DFT results

Task: estimate the r²SCAN ΔSCF on r²SCAN+rVV10 geometries result for a Ti atom (in F2HOTi; bonded to 2 F and O, and to 2 O of the surface) of the adsorbed product of the step O-TiF3* + H2O → O-TiF2(OH)* + HF (earlier: TiF4 binds at O-H and loses F as HF) on hydroxylated anatase TiO2(001) at a terminal OH coverage of 4.7 nm⁻² (at a coverage of 0.78/nm²) (remark: not checked against measurements; the real surface's full reconstruction is left out; the product may have lower forms; less sure for a transition metal in a compound).
Answer: Ti 2p3/2 XPS shift due to initial-state effects, relative to Ti with 4 bonded F neighbors in TiF4 vapor -0.91 eV